Calculated properties

| crystal | space group | case | method | remark | result |
|---|---|---|---|---|---|
| Hg2S7SeZn6 | P3m1, No. 156 | - | Stillinger-Weber (force field) | - | lowest q = 0 optical phonon frequency ν_opt (minus sign if imaginary) 23.62 1/cm |
| Hg2S2SnTe | P3m1, No. 156 | - | PET-MAD-S 1.6 (machine-learned potential) | - | lowest q = 0 optical phonon frequency ν_opt (minus sign if imaginary) -68.19 1/cm |
| CuGaOTe | P4/nmm, No. 129 | - | DFT (PBEsol) | - | lowest q = 0 optical phonon frequency ν_opt (minus sign if imaginary) -26.43 1/cm |
| ZrCu4Ga | F-43m | - | hybrid DFT (HSE06) | - | lowest q = 0 optical phonon frequency ν_opt (minus sign if imaginary) 81.74 1/cm |
| AgAu2Ge2Ni3 | Amm2, No. 38 | - | PET-OMat-S (machine-learned potential) | - | lowest q = 0 optical phonon frequency ν_opt (minus sign if imaginary) 34.03 1/cm |
| C5H8NO3PS | P21/c, No. 14 | - | r2SCAN+D3(BJ) | - | lowest q = 0 optical phonon frequency ν_opt (minus sign if imaginary) 51.29 1/cm |
| Fe5GeTa4 | P4/mmm, No. 123 | - | MACE-MPA-0 (machine-learned potential) | - | lowest q = 0 optical phonon frequency ν_opt (minus sign if imaginary) 52.15 1/cm |
| Co3NiPd3 | I4mm, No. 107 | - | MACE-MPA-0 (machine-learned potential) | - | lowest q = 0 optical phonon frequency ν_opt (minus sign if imaginary) 75.62 1/cm |
| C8H6Se2 | P21/c, No. 14 | at 6 GPa | rVV10 | - | lowest q = 0 optical phonon frequency ν_opt (minus sign if imaginary) 55.53 1/cm |
| C20H10N2 | P-1, No. 2 | at 1.5 GPa | r2SCAN+D3(BJ) | - | lowest q = 0 optical phonon frequency ν_opt (minus sign if imaginary) 49.72 1/cm |
| C14H10 | P21, No. 4 | at 1.5 GPa | MACE-MPA-0+D3(BJ) (machine-learned potential) | doubtful: it relaxed to a cell whose proportions differ from the given one's by over 8% | lowest q = 0 optical phonon frequency ν_opt (minus sign if imaginary) 49.16 1/cm |
| C2N2Ti3W | R-3m, No. 166 | - | PET-OMAD-S (machine-learned potential) | - | lowest q = 0 optical phonon frequency ν_opt (minus sign if imaginary) 115.5 1/cm |
| La2YBiO4Te2 | Amm2 | - | SevenNet-l3i5 (machine-learned potential) | - | lowest q = 0 optical phonon frequency ν_opt (minus sign if imaginary) 53.06 1/cm |
| La2Ni2O7 | Fd-3m, No. 227 | - | HISS | - | lowest q = 0 optical phonon frequency ν_opt (minus sign if imaginary) 12.08 1/cm |
| Ag2F5OP | Imm2, No. 44 | - | DFT (PBEsol) | doubtful: two programs disagree under PBEsol | lowest q = 0 optical phonon frequency ν_opt (minus sign if imaginary) -40.76 1/cm |
| Pb4S3Se3Zn2 | C2/m, No. 12 | - | SevenNet-l3i5 (machine-learned potential) | - | lowest q = 0 optical phonon frequency ν_opt (minus sign if imaginary) -42.26 1/cm |
| BaMn2In2 | I4/mmm | - | DFT (PBEsol) | - | lowest q = 0 optical phonon frequency ν_opt (minus sign if imaginary) 11.44 1/cm |
| ScTeY | P4/nmm, No. 129 | - | SG4 | - | lowest q = 0 optical phonon frequency ν_opt (minus sign if imaginary) 85.68 1/cm |
| CrGa2O8Te | Cmmm, No. 65 | - | PET-OMat-S (machine-learned potential) | - | lowest q = 0 optical phonon frequency ν_opt (minus sign if imaginary) 83.90 1/cm |
| Ti3NbCu3 | R3m | - | SevenNet-0 (machine-learned potential) | - | lowest q = 0 optical phonon frequency ν_opt (minus sign if imaginary) 38.98 1/cm |
| CaNa3S4Y | P-43m, No. 215 | - | PET-OMat-S (machine-learned potential) | - | lowest q = 0 optical phonon frequency ν_opt (minus sign if imaginary) 81.06 1/cm |
| Ge3NiPt2Ti3 | P3m1, No. 156 | - | DFT (PBEsol) | - | lowest q = 0 optical phonon frequency ν_opt (minus sign if imaginary) 74.40 1/cm |
| Fe6Ga2N | Fm-3m | - | hybrid DFT (HSE06) | doubtful | lowest q = 0 optical phonon frequency ν_opt (minus sign if imaginary) -442.1 1/cm |
| Cd2O3Sn | P-3m1, No. 164 | - | MACE-MPA-0 (machine-learned potential) | - | lowest q = 0 optical phonon frequency ν_opt (minus sign if imaginary) -101.3 1/cm |
| CuFOSr | P4/nmm, No. 129 | - | BLYP+D3(BJ) | - | lowest q = 0 optical phonon frequency ν_opt (minus sign if imaginary) -259.7 1/cm |
| Zr2TiS3Se3 | R3 | - | PET-MAD-S 1.6+D3(BJ) (machine-learned potential) | - | lowest q = 0 optical phonon frequency ν_opt (minus sign if imaginary) 63.15 1/cm |
| AlGa4Sb3As2 | R3m | - | PET-OMat-S (machine-learned potential) | - | lowest q = 0 optical phonon frequency ν_opt (minus sign if imaginary) 34.45 1/cm |
| O7Sc2Sn2 | Fd-3m, No. 227 | - | rigid-ion Morse (force field) | - | lowest q = 0 optical phonon frequency ν_opt (minus sign if imaginary) -134.0 1/cm |
| IO6PtRb | P312, No. 149 | - | DFT (PBEsol) | - | lowest q = 0 optical phonon frequency ν_opt (minus sign if imaginary) 68.27 1/cm; ⟨ε_∞⟩ 4.165; orientationally averaged refractive index in the long-wavelength limit 2.041; double refraction (n_e − n_o) -0.627 |
| Cu7Pb | I4/mmm, No. 139 | - | DFT (PBEsol) | - | lowest q = 0 optical phonon frequency ν_opt (minus sign if imaginary) 53.24 1/cm |
| Ag2Cl6InLi | R3, No. 146 | - | PET-MAD-S 1.6 (machine-learned potential) | - | lowest q = 0 optical phonon frequency ν_opt (minus sign if imaginary) 34.98 1/cm |
| H6TiZn | Fm-3m, No. 225 | - | DFT (r2SCAN) | - | lowest q = 0 optical phonon frequency ν_opt (minus sign if imaginary) -619.0 1/cm |